Relaxed structures from a DFT study of an As dangling bond (backed by two Ga and one As) near the interface of Al2O3 on As-terminated GaAs(001)

They can include metastable forms and reference structures, such as a clean host or a free molecule. Learned potentials proposed many of the starting structures, and made any amorphous part.

A reaction's end (Al56As56FGa48H4O78, net moment 1 μB), relaxed in r2SCAN:
243
Lattice="11.3358 0 0 0 11.3358 0 -0.0883 -0.3394 31.3893" pbc="T T T"
As 9.63 3.47 0.056
As 3.643 3.528 0.27
As 1.132 6.533 0.273
As 7.542 7.309 0.308
As 0.876 0.401 0.382
H 0.067 5.476 0.514
As 10.328 10.021 0.553
As 4.861 10.152 0.737
As 6.571 0.588 0.92
Ga 8.584 5.285 1.41
Ga 11.17 2.523 1.634
Ga 2.714 5.273 1.7
Ga 5.389 2.679 1.761
Ga 0.046 8.069 1.819
Ga 5.905 8.181 1.883
Ga 2.764 11.019 1.893
Ga 8.585 10.942 2.085
As 7.084 3.972 3.014
As 4.249 6.739 3.058
As 9.852 6.68 3.133
As 1.329 3.852 3.165
As 4.136 1.165 3.292
As 9.948 1.162 3.303
As 1.452 9.484 3.26
As 7.155 9.539 3.458
Ga 5.664 5.33 4.511
Ga 8.426 2.574 4.592
Ga 11.286 5.297 4.576
Ga 2.882 8.072 4.631
Ga 0.016 10.973 4.646
Ga 2.727 2.544 4.696
Ga 8.561 8.047 4.73
Ga 5.619 11.039 4.677
As 7.068 1.119 6.043
As 9.872 3.925 6.046
As 4.244 3.95 6.011
As 1.413 6.684 6.019
As 1.39 1.054 6.093
As 7.045 6.683 6.06
As 9.953 9.548 6.069
As 4.231 9.559 6.052
Ga 8.497 10.992 7.448
Ga 5.64 2.526 7.451
Ga 11.286 2.479 7.468
Ga 2.831 5.316 7.476
Ga 8.473 5.307 7.495
Ga 0.037 8.13 7.459
Ga 5.662 8.154 7.465
Ga 2.823 10.974 7.496
As 4.254 1.084 8.872
As 9.896 1.059 8.899
As 1.401 3.88 8.876
As 7.059 3.897 8.903
As 4.242 6.749 8.891
As 9.921 6.74 8.867
As 1.414 9.542 8.902
As 7.085 9.572 8.874
Ga 2.824 2.471 10.311
Ga 8.478 2.481 10.317
Ga -0.014 5.309 10.286
Ga 5.669 5.345 10.31
Ga 2.827 8.142 10.332
Ga 8.51 8.15 10.295
Ga -0.021 10.95 10.31
Ga 5.682 11.016 10.294
As 1.41 1.025 11.708
As 4.248 3.929 11.704
As 9.869 3.941 11.711
As 1.406 6.693 11.727
As 7.116 6.734 11.738
As 9.891 9.547 11.749
As 4.254 9.601 11.693
As 7.103 1.061 11.754
Ga 11.28 2.471 13.037
Ga 5.704 2.557 13.108
Ga 11.28 8.064 13.133
Ga 5.705 8.215 13.077
Ga 2.838 5.303 13.178
Ga 8.497 5.33 13.249
Ga 2.84 10.963 13.17
Ga 8.51 10.977 13.216
As 9.976 1.091 14.541
As 4.283 1.159 14.482
As 1.39 3.784 14.473
As 4.326 6.804 14.492
As 1.402 9.433 14.512
As 7.055 9.539 14.615
As 7.082 3.875 14.67
As 9.956 6.7 14.704
Ga 0.111 10.951 15.906
Ga 5.672 11.111 15.918
Ga 2.804 2.427 15.982
Ga -0.02 5.06 16.033
Ga 5.588 5.338 15.996
Ga 2.827 8.056 15.983
Ga 8.556 2.422 16.092
Ga 8.587 8.246 16.116
As 3.707 10.157 17.145
As 9.511 10.248 17.134
As 2.064 5.961 17.207
As 3.803 4.298 17.342
As 1.861 0.576 17.398
As 10.131 3.572 17.536
As 7.087 6.714 17.502
As 7.028 1.038 17.551
F 10.99 7.358 17.601
H 5.92 2.117 17.718
H 10.9 7.623 18.532
Al 8.709 5.213 18.59
Al 9.99 9.911 19.4
Al 4.228 10.265 19.485
O 9.728 6.124 19.715
Al 6.375 7.397 19.709
O 10.855 8.342 19.879
O 5.051 8.734 20.007
O 5.287 0.294 20.091
O 8.368 10.146 20.118
O 8.176 4.354 20.162
O 2.196 7.49 20.183
O 2.559 10.307 20.172
Al 7.236 0.151 20.269
O 2.709 1.984 20.26
Al 1.466 0.569 20.404
O 5.466 3.253 20.422
O 5.102 6.258 20.424
Al 1.179 9.081 20.37
O 0.041 10.646 20.415
O 8.24 1.614 20.566
Al 4.426 1.802 20.567
O 0.243 1.953 20.607
O 0.337 4.619 20.611
Al 1.539 5.894 20.727
Al 3.909 7.552 20.664
Al 7.23 3.082 20.815
O 2.833 4.668 20.784
O 7.717 7.752 20.791
Al 1.518 3.261 20.93
Al 9.876 4.759 20.935
Al 9.547 7.424 20.936
Al 4.579 4.703 21.127
Al 9.966 1.67 21.287
Al 7.845 9.257 21.848
O 9.686 3.275 22.078
O 9.592 8.912 22.114
O 1.027 9.027 22.141
O 7.183 10.936 22.114
O 9.721 6.062 22.182
O 1.758 0.607 22.279
O 4.384 1.704 22.34
O 3.739 7.721 22.402
Al 10.923 10.131 22.376
O 10.124 0.405 22.492
O 1.321 6.351 22.465
O 6.996 2.918 22.595
O 4.835 4.548 22.845
O 1.471 3.436 22.875
O 4.133 10.242 22.944
Al 3.395 0.389 23.013
Al 2.05 7.896 22.995
O 6.667 8.53 23.157
Al 4.92 8.799 23.243
Al 5.436 2.606 23.444
Al 8.555 3.067 23.424
Al 1.335 1.794 23.564
Al 7.498 0.23 23.746
Al 1.302 5.057 23.675
Al 9.525 5.94 23.905
O 8.625 1.551 24.234
O 11.195 10.33 24.177
O 6 0.944 24.364
O 8.484 4.515 24.374
Al 10.035 0.41 24.531
O 2.734 1.13 24.491
O 8.742 7.402 24.451
O -0.044 1.798 24.604
Al 4.591 5.065 24.58
O 11.096 5.373 24.634
O 2.744 5.612 24.572
O 8.644 10.415 24.552
O 2.042 8.475 24.651
Al 6.722 7.672 24.81
O 4.936 3.327 24.941
O 4.903 8.228 24.915
O 6.278 5.938 25.019
Al 9.101 8.893 25.342
Al 0.768 9.513 25.387
Al 7.492 4.901 25.842
Al 3.471 9.003 25.791
O 4.248 10.591 25.946
Al 5.606 0.366 25.999
Al 2.851 0.544 26.179
O 7.552 8.522 26.261
O 10.717 8.751 26.285
Al -0.027 1.985 26.385
Al 2.718 6.037 26.364
O 1.907 10.34 26.376
O 10.296 0.512 26.499
O 4.136 5.045 26.475
Al 10.819 5.118 26.466
O 8.993 5.63 26.608
Al 4.719 3.391 26.719
O 4.453 1.517 26.832
O 1.7 1.867 26.813
O 6.986 0.06 26.928
O 10.61 3.469 26.95
O 6.546 3.837 26.957
O 1.125 5.617 26.957
O 3.155 7.685 26.956
Al 7.699 8.4 27.988
Al 11.109 8.685 28.105
Al 10.323 0.315 28.272
O 3.754 3.156 28.415
Al 8.834 5.659 28.39
O 7.415 6.733 28.486
Al 6.938 0.137 28.646
Al 1.718 2.36 28.56
O 9.397 8.603 28.613
Al 4.439 1.399 28.744
O 11.194 1.776 28.72
Al 6.809 3.572 28.731
O 10.546 5.511 28.684
O 1.035 7.622 28.678
O 0.192 10.343 28.657
Al 2.958 7.709 28.753
O 8.48 4.02 28.872
Al 1.042 5.741 28.901
O 5.136 -0.238 28.991
O 6.233 1.931 28.986
O 8.798 0.01 29.113
O 2.655 0.89 29.061
Al 10.538 3.541 29.08
O 1.063 3.896 29.141
O 2.907 5.899 29.067
O 7.098 9.533 29.224
O 4.84 7.789 29.284
O 5.659 4.86 29.391
O 2.942 9.43 29.369
Al 3.9 4.491 29.629
Al 1.748 10.744 29.557
Al 6.103 6.568 29.741
Al 4.759 9.546 29.735
Al 8.792 9.723 29.962
H 6.859 0.415 30.852

A reaction's end (Al56As56FGa48H4O78, net moment 1 μB), relaxed in r2SCAN:
243
Lattice="11.3358 0 0 0 11.3358 0 -0.0883 -0.3394 31.3893" pbc="T T T"
As 9.611 3.458 0.071
As 3.619 3.511 0.285
As 1.125 6.531 0.288
As 7.538 7.315 0.304
As 0.87 0.408 0.385
H 0.061 5.479 0.549
As 10.33 10.025 0.563
As 4.86 10.157 0.738
As 6.572 0.592 0.916
Ga 8.588 5.295 1.401
Ga 11.176 2.531 1.63
Ga 5.392 2.685 1.748
Ga 2.717 5.281 1.7
Ga 0.052 8.081 1.82
Ga 5.911 8.193 1.879
Ga 2.769 11.033 1.881
Ga 8.59 10.954 2.082
As 7.088 3.984 2.995
As 4.259 6.75 3.044
As 9.856 6.692 3.121
As 1.333 3.861 3.158
As 1.464 9.498 3.246
As 4.143 1.177 3.279
As 9.958 1.172 3.296
As 7.163 9.55 3.451
Ga 5.677 5.345 4.488
Ga 8.438 2.594 4.565
Ga 11.295 5.314 4.554
Ga 2.899 8.091 4.606
Ga 0.034 10.987 4.626
Ga 2.74 2.561 4.677
Ga 8.575 8.06 4.712
Ga 5.63 11.057 4.654
As 7.083 1.139 6.009
As 9.883 3.944 6.019
As 4.26 3.969 5.984
As 1.431 6.702 5.984
As 7.059 6.697 6.036
As 4.246 9.579 6.024
As 9.976 9.559 6.041
As 1.407 1.072 6.069
Ga 11.306 2.506 7.428
Ga 5.663 2.551 7.413
Ga 2.851 5.345 7.435
Ga 0.067 8.145 7.425
Ga 5.682 8.178 7.426
Ga 8.524 11.015 7.393
Ga 8.493 5.328 7.464
Ga 2.847 10.999 7.463
As 4.281 1.112 8.832
As 9.916 1.081 8.845
As 1.423 3.915 8.827
As 4.261 6.777 8.847
As 9.954 6.754 8.827
As 7.118 9.6 8.816
As 7.08 3.918 8.868
As 1.444 9.563 8.863
Ga 2.856 2.522 10.249
Ga 8.546 8.182 10.226
Ga 0.007 10.982 10.244
Ga 5.73 11.049 10.229
Ga 8.506 2.496 10.263
Ga 0.012 5.325 10.252
Ga 5.691 5.379 10.256
Ga 2.865 8.177 10.294
As 1.44 1.066 11.619
As 4.329 9.631 11.63
As 7.137 1.087 11.711
As 9.902 3.93 11.665
As 4.278 3.97 11.652
As 1.432 6.728 11.676
As 7.163 6.765 11.659
As 9.916 9.587 11.682
Ga -0.015 2.461 12.995
Ga 5.743 2.601 13.05
Ga 5.788 8.249 13.015
Ga 2.924 11.053 13.035
Ga 2.862 5.344 13.12
Ga -0.028 8.118 13.059
Ga 8.512 5.333 13.152
Ga 8.548 10.998 13.162
As 1.475 9.554 14.33
As 4.303 1.233 14.412
As 1.396 3.824 14.393
As 4.393 6.854 14.402
As 9.968 1.116 14.527
As 7.097 3.937 14.611
As 9.947 6.724 14.582
As 7.082 9.611 14.604
Ga 2.937 8.253 15.786
Ga 0.266 11.099 15.751
Ga 5.679 -0.121 15.878
Ga 2.852 2.553 15.916
Ga -0.012 5.127 15.916
Ga 8.589 2.528 16.042
Ga 5.554 5.354 15.96
Ga 8.488 8.134 16.002
As 2.061 6.191 16.837
As 10.249 9.515 17.068
As 3.752 10.244 17.125
H 11.284 8.413 17.195
As 1.919 0.677 17.332
As 3.734 4.438 17.329
As 7.104 1.088 17.467
As 10.185 3.655 17.472
As 7.065 6.698 17.514
H 6.073 2.2 17.662
Al 8.708 5.198 18.61
F 0.876 6.01 18.957
Al 10.065 9.859 19.439
Al 4.225 10.264 19.506
Al 6.352 7.419 19.739
O 9.644 6.121 19.762
O 8.443 10.241 19.889
O 10.857 8.351 20.042
O 5.038 8.737 20.038
O 5.323 0.291 20.083
O 8.152 4.288 20.133
O 2.567 10.374 20.182
Al 7.262 0.086 20.33
O 2.681 1.981 20.294
O 2.254 7.598 20.294
O 5.415 3.242 20.428
Al 1.196 9.085 20.426
O 0.067 10.669 20.394
Al 1.455 0.581 20.486
O 5.104 6.254 20.47
O 8.187 1.586 20.61
Al 4.401 1.776 20.585
Al 1.399 5.923 20.564
O 0.215 1.941 20.656
Al 7.183 3.059 20.831
O 2.755 4.688 20.77
Al 3.92 7.553 20.758
O 7.684 7.823 20.822
O 0.234 4.558 20.872
Al 9.544 7.439 20.95
Al 1.475 3.28 21.001
Al 9.808 4.756 20.999
Al 4.495 4.694 21.12
Al 9.933 1.662 21.327
O 9.596 3.248 22.121
Al 7.792 9.124 22.07
O 7.21 10.828 22.119
O 9.589 6.073 22.215
O 9.544 8.91 22.191
O 1.04 9.096 22.204
O 1.736 0.594 22.335
O 4.361 1.658 22.353
O 1.256 6.379 22.422
Al 10.893 10.111 22.426
O 10.097 0.382 22.519
O 3.745 7.672 22.502
O 6.937 2.903 22.613
O 4.761 4.501 22.849
O 1.499 3.407 22.938
Al 2.015 7.874 22.997
O 4.133 10.219 22.976
Al 3.374 0.358 23.051
O 6.606 8.466 23.275
Al 5.37 2.617 23.439
Al 4.862 8.766 23.351
Al 8.484 3.043 23.46
Al 1.325 1.782 23.619
Al 1.251 5.07 23.606
Al 7.461 0.199 23.761
Al 9.457 5.923 23.93
O 11.141 10.308 24.229
O 8.578 1.519 24.254
O 5.959 0.901 24.368
O 8.425 4.489 24.416
O 2.723 1.1 24.532
O 8.691 7.379 24.514
Al 9.997 0.391 24.559
O 11.261 1.77 24.635
Al 4.513 5.037 24.587
O 11.045 5.35 24.614
O 2.68 5.612 24.561
O 8.59 10.38 24.575
O 2.004 8.447 24.675
Al 6.653 7.638 24.926
O 4.899 3.307 24.958
O 4.856 8.215 25.023
O 6.217 5.907 25.069
Al 9.059 8.872 25.39
Al 0.728 9.476 25.413
Al 7.443 4.875 25.88
Al 3.402 8.995 25.854
Al 5.574 0.348 26.013
O 4.212 10.573 25.993
Al 2.822 0.516 26.215
O 7.513 8.508 26.323
O 10.676 8.727 26.325
Al -0.063 1.961 26.415
Al 10.779 5.082 26.424
Al 2.641 6.028 26.35
O 1.877 10.3 26.406
O 10.249 0.494 26.528
O 4.046 5.012 26.476
O 8.966 5.598 26.639
Al 4.667 3.374 26.733
O 1.665 1.836 26.837
O 6.956 0.055 26.946
O 4.424 1.503 26.852
O 10.582 3.453 26.967
O 6.488 3.819 26.988
O 1.052 5.615 26.971
O 3.087 7.656 26.99
Al 7.671 8.369 28.044
Al 11.071 8.664 28.14
Al 10.287 0.296 28.299
O 3.712 3.134 28.435
Al 8.809 5.62 28.422
O 7.384 6.696 28.51
Al 1.693 2.34 28.576
Al 6.905 0.12 28.663
O 11.161 1.758 28.738
O 0.992 7.6 28.717
O 9.363 8.581 28.66
O 0.161 10.324 28.68
Al 4.41 1.377 28.757
Al 6.764 3.549 28.755
O 10.503 5.476 28.78
Al 2.916 7.679 28.783
O 8.436 3.984 28.892
Al 0.995 5.719 28.916
O 5.105 -0.261 28.999
O 6.195 1.908 29.016
O 8.762 -0.014 29.14
O 2.629 0.866 29.073
Al 10.515 3.527 29.107
O 2.861 5.875 29.094
O 1.04 3.874 29.158
O 4.808 7.76 29.304
O 7.058 9.511 29.261
O 5.616 4.838 29.421
O 2.916 9.404 29.39
Al 3.855 4.471 29.644
Al 1.723 10.721 29.566
Al 4.74 9.521 29.74
Al 6.069 6.541 29.763
Al 8.755 9.705 30.001
H 6.858 0.42 30.849

A reaction's end (Al56As56FGa48H4O78, net moment 1 μB), relaxed in r2SCAN:
243
Lattice="11.3358 0 0 0 11.3358 0 -0.0883 -0.3394 31.3893" pbc="T T T"
As 9.575 3.434 0.192
As 3.636 3.545 0.271
As 1.155 6.563 0.309
As 7.518 7.295 0.337
As 0.861 0.399 0.398
H 0.084 5.506 0.52
As 10.309 10.02 0.556
As 4.844 10.144 0.734
As 6.551 0.583 0.933
Ga 8.54 5.296 1.476
Ga 11.17 2.494 1.712
Ga 2.708 5.27 1.725
Ga 5.365 2.676 1.769
Ga 0.031 8.064 1.848
Ga 5.878 8.167 1.896
Ga 2.749 11.005 1.903
Ga 8.563 10.928 2.094
As 7.053 3.951 3.055
As 4.232 6.726 3.093
As 1.327 3.843 3.198
As 9.835 6.676 3.166
As 9.924 1.126 3.346
As 4.119 1.152 3.304
As 1.433 9.478 3.284
As 7.131 9.524 3.471
Ga 5.636 5.308 4.545
Ga 8.399 2.547 4.622
Ga 11.263 5.277 4.601
Ga 2.711 2.517 4.721
Ga 2.854 8.053 4.655
Ga -0.006 10.944 4.682
Ga 5.596 11.019 4.691
Ga 8.53 8.032 4.752
As 4.221 3.92 6.043
As 1.387 6.659 6.048
As 1.37 1.029 6.119
As 7.041 1.088 6.07
As 9.849 3.9 6.07
As 7.022 6.659 6.085
As 4.208 9.537 6.072
As 9.928 9.517 6.1
Ga 5.614 2.491 7.48
Ga 11.262 2.451 7.487
Ga 2.802 5.282 7.502
Ga 8.446 5.277 7.517
Ga 0.004 8.093 7.492
Ga 5.632 8.123 7.483
Ga 2.798 10.943 7.518
Ga 8.47 10.958 7.469
As 4.226 1.046 8.902
As 9.874 1.025 8.914
As 1.375 3.843 8.905
As 7.034 3.863 8.928
As 4.215 6.714 8.912
As 9.887 6.698 8.902
As 1.39 9.507 8.923
As 7.059 9.533 8.895
Ga 2.796 2.431 10.34
Ga 8.457 2.439 10.328
Ga 5.635 5.304 10.332
Ga 11.29 5.265 10.315
Ga 8.465 8.103 10.325
Ga 11.291 10.917 10.324
Ga 5.654 10.968 10.314
Ga 2.796 8.1 10.352
As 1.387 0.972 11.738
As 4.215 3.894 11.729
As 9.847 3.88 11.739
As 1.375 6.652 11.746
As 4.233 9.544 11.718
As 7.076 1.021 11.762
As 7.071 6.684 11.775
As 9.866 9.505 11.756
Ga 11.278 2.426 13.071
Ga 5.679 2.511 13.115
Ga 11.246 8.028 13.146
Ga 5.634 8.133 13.13
Ga 2.789 5.256 13.205
Ga 2.83 10.909 13.19
Ga 8.477 10.922 13.205
Ga 8.465 5.267 13.259
As 9.922 1.043 14.549
As 4.254 1.126 14.489
As 1.359 3.749 14.514
As 1.408 9.352 14.532
As 4.232 6.748 14.569
As 7.003 9.513 14.613
As 7.034 3.835 14.684
As 9.948 6.62 14.692
Ga 0.189 11.003 15.825
Ga 5.613 11.067 15.93
Ga 2.835 2.457 15.997
Ga 5.455 5.219 16.02
Ga 8.455 8.089 16.018
Ga 8.534 2.406 16.084
Ga 0.046 5.057 16.11
Ga 2.715 7.918 16.132
As 9.808 9.85 17.076
As 3.671 10.109 17.164
As 1.862 0.575 17.388
As 7.076 0.936 17.519
As 10.086 3.548 17.543
As 3.793 4.196 17.491
As 6.999 6.66 17.489
As 1.952 5.907 17.559
F 10.756 7.17 17.642
H 6.051 2.048 17.763
H 10.465 6.807 18.519
Al 8.63 5.175 18.565
Al 10.047 9.895 19.439
Al 4.264 10.309 19.49
O 9.734 6.168 19.6
Al 6.397 7.437 19.7
O 10.894 8.375 19.977
O 5.116 8.793 20.02
O 5.332 0.345 20.069
O 8.428 10.195 20.079
O 2.737 2.018 20.231
O 8.19 4.407 20.177
O 2.292 7.629 20.175
O 2.606 10.384 20.18
Al 7.271 0.169 20.274
Al 1.506 0.609 20.397
O 5.508 3.293 20.42
Al 1.597 5.94 20.394
O 5.136 6.306 20.43
Al 1.228 9.131 20.373
O 0.088 10.693 20.358
Al 4.454 1.85 20.545
O 0.357 4.647 20.536
O 8.251 1.651 20.55
O 0.273 1.985 20.602
O 2.865 4.693 20.725
Al 3.968 7.62 20.692
Al 7.258 3.12 20.835
O 7.755 7.794 20.759
Al 1.549 3.313 20.892
Al 9.923 4.774 20.876
Al 9.586 7.469 20.908
Al 4.595 4.742 21.104
Al 9.995 1.691 21.271
Al 7.859 9.262 21.869
O 9.71 3.304 22.051
O 9.719 6.087 22.095
O 9.594 8.928 22.136
O 1.071 9.098 22.144
O 7.21 10.947 22.096
O 1.807 0.633 22.257
O 4.416 1.746 22.32
O 1.371 6.383 22.29
O 3.786 7.754 22.425
Al 10.936 10.131 22.372
O 10.134 0.4 22.451
O 7.028 2.967 22.606
O 1.505 3.469 22.817
O 4.845 4.577 22.829
Al 2.065 7.894 22.938
O 4.203 10.289 22.931
Al 3.44 0.422 22.996
O 6.687 8.541 23.16
Al 4.944 8.831 23.263
Al 5.454 2.656 23.431
Al 8.597 3.105 23.42
Al 1.387 1.832 23.51
Al 1.34 5.126 23.522
Al 7.509 0.261 23.732
Al 9.538 5.995 23.819
O 8.654 1.572 24.2
O 11.175 10.313 24.168
O 6.016 0.981 24.348
O 8.531 4.567 24.36
O 8.763 7.427 24.434
Al 10.047 0.412 24.491
O 2.771 1.174 24.47
O -0.006 1.755 24.509
O 11.136 5.469 24.497
O 2.734 5.655 24.517
O 8.639 10.438 24.542
Al 4.596 5.099 24.565
O 2.054 8.471 24.612
Al 6.738 7.695 24.822
O 4.963 3.366 24.934
O 4.927 8.259 24.932
O 6.306 5.962 25.023
Al 9.123 8.919 25.33
Al 0.782 9.503 25.354
Al 7.541 4.942 25.843
Al 3.467 9.029 25.778
O 4.256 10.618 25.926
Al 5.609 0.4 25.98
Al 2.859 0.562 26.152
Al -0.006 2.005 26.267
Al 10.847 5.118 26.278
Al 2.679 6.069 26.315
O 7.585 8.53 26.265
O 10.733 8.773 26.278
O 1.924 10.342 26.333
O 4.102 5.076 26.438
O 10.315 0.549 26.469
O 9.063 5.659 26.628
Al 4.729 3.434 26.712
O 10.638 3.492 26.671
O 4.451 1.546 26.814
O 1.682 1.85 26.81
O 6.984 0.086 26.913
O 1.075 5.663 26.94
O 3.131 7.705 26.937
O 6.568 3.889 26.955
Al 7.732 8.403 27.995
Al 11.124 8.741 28.092
Al 10.316 0.399 28.245
O 3.787 3.193 28.395
Al 8.886 5.633 28.41
Al 1.644 2.368 28.547
O 7.465 6.734 28.507
Al 6.931 0.166 28.629
O 9.421 8.649 28.612
O 0.195 10.412 28.64
Al 4.43 1.434 28.726
Al 6.816 3.593 28.729
O 1.021 7.648 28.676
Al 2.95 7.726 28.736
O 11.132 1.879 28.752
O 8.492 4.006 28.911
O 10.543 5.474 28.908
Al 1.023 5.758 28.882
O 5.128 -0.213 28.986
O 6.232 1.951 28.975
O 8.797 0.062 29.093
O 2.636 0.933 29.066
O 2.89 5.921 29.055
O 1.087 3.915 29.191
O 7.117 9.556 29.215
O 4.849 7.808 29.265
Al 10.551 3.596 29.384
O 5.657 4.883 29.387
O 2.937 9.452 29.355
Al 3.893 4.514 29.617
Al 1.748 10.774 29.558
Al 6.117 6.583 29.734
Al 4.754 9.565 29.721
Al 8.812 9.783 29.934
H 6.847 0.407 30.866

A reaction's end (Al56As56FGa48H4O78, net moment 1 μB), relaxed in r2SCAN:
243
Lattice="11.3358 0 0 0 11.3358 0 -0.0883 -0.3394 31.3893" pbc="T T T"
As 9.578 3.439 0.197
As 3.638 3.546 0.275
As 1.158 6.565 0.31
As 7.522 7.301 0.339
As 0.864 0.401 0.398
H 0.088 5.508 0.526
As 10.311 10.022 0.557
As 4.846 10.147 0.735
As 6.554 0.586 0.934
Ga 8.546 5.302 1.481
Ga 11.175 2.498 1.715
Ga 2.713 5.274 1.727
Ga 5.37 2.68 1.771
Ga 0.035 8.07 1.849
Ga 5.882 8.174 1.898
Ga 2.752 11.01 1.905
Ga 8.567 10.933 2.095
As 7.058 3.958 3.057
As 4.237 6.732 3.094
As 1.331 3.848 3.2
As 9.84 6.683 3.17
As 9.928 1.131 3.348
As 4.123 1.157 3.306
As 1.437 9.484 3.287
As 7.136 9.53 3.474
Ga 5.642 5.316 4.547
Ga 8.405 2.555 4.624
Ga 11.27 5.284 4.604
Ga 2.716 2.524 4.724
Ga 2.861 8.061 4.656
Ga -0.001 10.952 4.685
Ga 5.601 11.027 4.694
Ga 8.536 8.041 4.756
As 4.227 3.929 6.044
As 1.394 6.667 6.049
As 1.374 1.038 6.122
As 7.047 1.098 6.073
As 9.855 3.908 6.072
As 7.027 6.669 6.089
As 4.213 9.546 6.075
As 9.931 9.529 6.104
Ga 5.621 2.502 7.482
Ga 11.266 2.459 7.493
Ga 2.81 5.292 7.503
Ga 8.453 5.288 7.52
Ga 0.011 8.104 7.49
Ga 5.64 8.136 7.489
Ga 2.804 10.952 7.521
Ga 8.474 10.971 7.478
As 9.878 1.037 8.925
As 4.233 1.056 8.903
As 1.381 3.854 8.903
As 7.043 3.875 8.93
As 4.223 6.725 8.913
As 9.895 6.716 8.9
As 1.394 9.517 8.925
As 7.062 9.548 8.904
Ga 2.8 2.44 10.338
Ga 8.462 2.457 10.341
Ga 5.649 5.322 10.334
Ga 11.301 5.283 10.309
Ga 8.479 8.123 10.33
Ga 11.293 10.92 10.331
Ga 5.656 10.984 10.325
Ga 2.803 8.111 10.353
As 1.392 0.982 11.735
As 4.224 3.906 11.723
As 9.856 3.916 11.737
As 1.383 6.664 11.749
As 4.228 9.557 11.723
As 7.079 1.038 11.773
As 7.084 6.704 11.778
As 9.872 9.517 11.772
Ga 11.269 2.432 13.053
Ga 5.678 2.534 13.122
Ga 5.663 8.17 13.128
Ga 2.812 5.27 13.198
Ga 11.257 8.033 13.16
Ga 2.807 10.905 13.201
Ga 8.485 10.949 13.226
Ga 8.488 5.308 13.274
As 4.267 1.113 14.484
As 9.952 1.063 14.546
As 1.36 3.769 14.497
As 4.247 6.775 14.559
As 1.383 9.369 14.561
As 7.031 9.511 14.626
As 7.062 3.849 14.681
As 9.953 6.66 14.732
Ga 0.07 10.908 15.905
Ga 5.649 11.074 15.935
Ga 2.737 2.32 15.956
Ga 5.609 5.337 16.003
Ga 8.541 2.396 16.098
Ga 0.017 5.051 16.091
Ga 2.731 7.955 16.113
Ga 8.58 8.227 16.108
As 9.463 10.24 17.134
As 3.717 4.276 17.198
As 3.684 10.114 17.158
As 1.824 0.524 17.4
As 7.012 1.02 17.547
As 10.114 3.541 17.541
As 1.94 5.941 17.511
As 7.084 6.703 17.498
F 11.035 7.455 17.559
H 5.904 2.105 17.71
H 10.931 7.696 18.501
Al 8.712 5.204 18.574
Al 10.007 9.931 19.392
Al 4.256 10.29 19.487
O 9.755 6.133 19.658
Al 6.39 7.415 19.697
O 10.885 8.358 19.846
O 5.098 8.767 20.007
O 5.31 0.32 20.089
O 8.39 10.169 20.117
O 2.732 1.995 20.225
O 8.19 4.376 20.153
O 2.264 7.586 20.162
O 2.591 10.353 20.169
Al 7.25 0.164 20.281
Al 1.496 0.583 20.4
O 5.484 3.282 20.405
O 5.119 6.28 20.407
Al 1.219 9.113 20.352
O 0.068 10.658 20.388
Al 1.583 5.907 20.459
O 8.246 1.633 20.563
Al 4.446 1.828 20.556
O 0.267 1.956 20.608
O 0.359 4.615 20.557
O 2.87 4.663 20.698
Al 3.95 7.594 20.671
Al 7.247 3.107 20.813
O 7.742 7.765 20.759
Al 1.543 3.281 20.895
Al 9.912 4.767 20.893
Al 9.572 7.433 20.885
Al 4.592 4.729 21.119
Al 9.984 1.68 21.278
Al 7.865 9.259 21.837
O 9.708 3.29 22.06
O 9.725 6.077 22.121
O 9.612 8.904 22.082
O 1.049 9.044 22.119
O 7.193 10.939 22.109
O 1.81 0.61 22.257
O 4.408 1.737 22.328
O 1.384 6.349 22.307
Al 10.936 10.118 22.349
O 3.78 7.738 22.404
O 10.125 0.386 22.455
O 7.015 2.961 22.593
O 1.515 3.447 22.822
O 4.837 4.578 22.836
Al 2.066 7.876 22.937
O 4.194 10.267 22.927
Al 3.443 0.404 23.003
O 6.693 8.528 23.148
Al 4.948 8.812 23.244
Al 5.456 2.634 23.441
Al 8.582 3.094 23.416
Al 1.388 1.81 23.511
Al 1.339 5.097 23.545
Al 7.503 0.244 23.736
Al 9.538 5.98 23.836
O 11.179 10.295 24.15
O 8.646 1.561 24.197
O 6.011 0.97 24.353
O 8.526 4.55 24.366
O 8.764 7.419 24.438
Al 10.046 0.397 24.473
O 2.769 1.156 24.473
O -0.008 1.741 24.506
O 11.137 5.448 24.512
O 2.734 5.639 24.53
O 8.643 10.424 24.539
Al 4.6 5.092 24.573
O 2.054 8.463 24.604
Al 6.743 7.685 24.811
O 4.967 3.357 24.938
O 4.925 8.242 24.916
O 6.308 5.953 25.026
Al 9.121 8.909 25.335
Al 0.78 9.494 25.346
Al 7.54 4.93 25.847
Al 3.47 9.013 25.768
O 4.255 10.602 25.927
Al 5.606 0.386 25.985
Al 2.857 0.548 26.157
Al -0.011 1.989 26.263
Al 10.848 5.102 26.293
Al 2.683 6.054 26.326
O 7.58 8.523 26.264
O 10.733 8.765 26.276
O 1.921 10.33 26.329
O 4.111 5.067 26.445
O 10.314 0.533 26.468
O 9.064 5.647 26.63
Al 4.733 3.423 26.717
O 10.638 3.475 26.68
O 4.448 1.532 26.815
O 1.676 1.836 26.812
O 6.983 0.075 26.914
O 1.079 5.647 26.947
O 3.134 7.696 26.934
O 6.57 3.878 26.961
Al 7.73 8.396 27.993
Al 11.125 8.733 28.09
Al 10.315 0.385 28.245
O 3.803 3.187 28.398
Al 8.886 5.627 28.412
Al 1.628 2.351 28.549
O 7.465 6.727 28.507
Al 6.932 0.158 28.63
O 9.42 8.642 28.609
O 0.196 10.403 28.642
Al 4.43 1.427 28.728
Al 6.818 3.585 28.734
O 1.023 7.639 28.674
Al 2.951 7.719 28.735
O 11.126 1.865 28.76
O 8.496 3.999 28.913
O 10.544 5.466 28.903
Al 1.025 5.747 28.886
O 5.127 -0.219 28.986
O 6.237 1.941 28.976
O 8.796 0.05 29.093
O 2.635 0.927 29.068
O 2.893 5.912 29.052
O 1.085 3.903 29.192
O 7.114 9.546 29.215
O 4.849 7.8 29.267
Al 10.544 3.587 29.382
O 5.664 4.878 29.394
O 2.938 9.444 29.355
Al 3.899 4.508 29.618
Al 1.749 10.766 29.56
Al 6.119 6.579 29.737
Al 4.756 9.558 29.723
Al 8.81 9.772 29.936
H 6.847 0.409 30.866
